Simulation summary

* α-cristobalite SiO2(101) with 2.4 OTMS and 2.4 OH per nm², reaction O-H* + InMe3 → O-InMe2* + CH4 (first ligand exchange), 1.63 nm² cell: r²SCAN+rVV10 zero-point correction to the activation barrier (from the adsorbed state) -0.11 eV, zero-point correction to the transition-state energy (relative to the separated reactants) -0.03 eV, zero-point correction to the adsorption energy before reaction 0.09 eV, zero-point correction to the reaction energy (from the separated reactants to the separated products) 0.08 eV
* Ge(111):H with one H per top Ge, etch step (*Ge)GeBr3 + Br(g) → *Ge• + GeBr4(g) (Br• breaking the last Ge-Ge back bond; once the site has reacted with 2 HBr), 1.25 nm² cell: r²SCAN+rVV10 (remark: its electronic state is in doubt) zero-point correction to the activation barrier (from the adsorbed state) 0.00 eV